DFT results

compound, symmetry, system, method, remark, result
ordered Hf0.5Zr0.5O2, Pc, "complex formed by a F atom occupying an O lattice site and an Y atom occupying a Zr lattice site, polar o-phase, (001) planes stacked Hf/Zr/Hf/Zr, q = +1, spin state S = 1/2, O site with a first shell of 1 Hf + 2 Zr at d_avg = 2.11 Å, local symmetry ~C1", r2SCAN on HSE06 geometries, "a lower, rearranged state exists", total net spin on fluorine atoms 0.00 electrons; total net spin on hafnium atoms -0.03 electrons; total net spin on oxygen atoms 1.04 electrons; total net spin on yttrium atoms 0.00 electrons; total net spin on zirconium atoms -0.01 electrons
HfO2, Pca21, "F on O's site next to Sc on Hf's site, charge -1, spin 1/2, on the O site with 3 Hf at a mean 2.10 Å, about C1 symmetry", PBEsol on HSE06 geometries, this charge is never the stable one; the electron may be partly the host's own, total net spin on fluorine atoms 0.07 electrons; total net spin on hafnium atoms 0.60 electrons; total net spin on oxygen atoms 0.32 electrons; total net spin on scandium atoms 0.01 electrons
B1 magnesium oxide, -, "complex formed by a F atom occupying an O lattice site and a Sc atom occupying a Mg lattice site, q = +1, S = 1/2, approximately C_2v symmetry", r2SCAN on HSE06 geometries, -, total net spin on fluorine atoms 0.04 electrons; total net spin on magnesium atoms 0.06 electrons; total net spin on oxygen atoms 0.15 electrons; total net spin on scandium atoms 0.74 electrons
rutile SnO2, P42/mnm, "F on O's site next to Zn on Sn's site, charge 0, spin 1/2, about Cs symmetry", HSE06 hybrid DFT, -, total net spin on fluorine atoms 0.00 electrons; total net spin on oxygen atoms 1.02 electrons; total net spin on tin atoms -0.01 electrons; total net spin on zinc atoms 0.00 electrons
m-zirconia, -, "complex formed by a F atom occupying an O lattice site and a Ti atom occupying a Zr lattice site, defect charge -1, spin quantum number 1, O lattice site coordinated to 3 Zr, ⟨d⟩ = 2.09 Å, point symmetry approx. C1", DD-PBE0 on HSE06 geometries, -, total net spin on fluorine atoms 0.02 electrons; total net spin on oxygen atoms 0.25 electrons; total net spin on titanium atoms 1.57 electrons; total net spin on zirconium atoms 0.16 electrons
hafnon (hafnium silicate), -, "complex formed by a F atom occupying an O lattice site and an Y atom occupying a Hf lattice site, charge state +1, total spin 1/2, point group approx. Cs", PBEsol on HSE06 geometries, -, total net spin on fluorine atoms 0.00 electrons; total net spin on hafnium atoms -0.02 electrons; total net spin on oxygen atoms 1.04 electrons; total net spin on silicon atoms -0.02 electrons; total net spin on yttrium atoms 0.00 electrons
ZrSiO4, I41/amd, "F on O's site next to interstitial H, charge +1, spin 1/2, about C1 symmetry", DD-PBE0 on HSE06 geometries, this charge is never the stable one, total net spin on fluorine atoms 0.04 electrons; total net spin on hydrogen atoms 0.01 electrons; total net spin on oxygen atoms 0.19 electrons; total net spin on silicon atoms 0.02 electrons; total net spin on zirconium atoms 0.75 electrons